First-principles data

Crystal	Space group	Case	Functional	Remark	Result
Ga3Al5As4Bi4	R3m	on the lattice of Ga3Al5As4Sb4	r2SCAN	-	mean nearest-neighbour (NN) spacing 2.518 angstrom; mean Bi-site bond distance (CN = 4) 2.646 angstrom
Ruddlesden-Popper Ba2ZrO4	I4/mmm, No. 139	-	HSE06+BSE	-	index of refraction n at a wavelength of 589 nm accounting for electron-hole attraction 2.173
Mg2AlNbO6	Fm-3m, No. 225	-	SevenNet-0 (machine-learned potential)	-	min. optical phonon freq. at Γ (imag. as negative) -315.8 cm⁻¹
RbLaO2	R3m	-	revTPSS	doubtful	hole conductivity effective mass (directional harmonic mean) 2.799 m₀
YGaN2	P-4m2	-	MVS	-	hole conductivity effective mass (directional harmonic mean) 1.430 m₀
ordered W0.25Mo0.75N	Pmm2, No. 25	-	r2SCAN	-	electron-phonon coupling constant λ 1.697; electron mean free path (EMFP) at room temperature 1.675 nm
CoZn5	R32, No. 155	-	HISS	-	theoretical E_gap 0.00 eV
TaNiAl	P-6m2, No. 187	-	PBEsol	without LO-TO splitting	highest Γ-point phonon frequency 387 cm⁻¹
Ti3N4	C2/m, No. 12	at the lattice parameters of Hf3N4	r2SCAN	-	mean nearest-neighbour (NN) spacing 2.017 angstrom; mean Ti-site bond distance (CN = 6) 2.183 angstrom
ordered Cs0.5Rb1.5S	P-4m2, No. 115	-	HSEsol	without LO-TO splitting	highest Γ-point phonon frequency 184 cm⁻¹
Cd3Ga3Bi3SeS2	Cm	-	r2SCAN	-	average volume per atom 29.2 A^3/atom
Fe5As	Cmmm, No. 65	-	PBEsol+DMFT	-	largest lasting magnetic moment of any d shell in the paramagnetic regime 2.040 μB; largest equal-time local magnetic moment of any d shell 2.443 μB